Task: estimate the PBEsol result for Ti (Fm-3m).
Answer: elastic stiffness coefficient c44 59.45 GPa, Poisson's ratio (Voigt–Reuss–Hill average) 0.352, polycrystalline longitudinal elastic wave velocity vl 5.865 km/s, speed of sound (shear waves, polycrystal) 2.803 km/s and Debye temperature from elastic constants 367.7 K
When Ti (P63/mmc) is measured, the Poisson's ratio is 0.31 (polycrystal, 298 K), the longitudinal speed of sound is 6130 m/s (293 K) and the transverse speed of sound is 3182 m/s, or 3.182 km/s (293 K). When Ti (α, A3, P63/mmc) is measured, the Debye temperature is 415 K.

Task: estimate the MACE-MPA-0 (machine-learned potential) result for HfScSi (P63/mmc).
Answer: elastic stiffness coefficient c44 70.51 GPa, Poisson's ratio (Voigt–Reuss–Hill average) 0.292, polycrystalline longitudinal elastic wave velocity vl 4.883 km/s, speed of sound (shear waves, polycrystal) 2.647 km/s and Debye temperature from elastic constants 332.3 K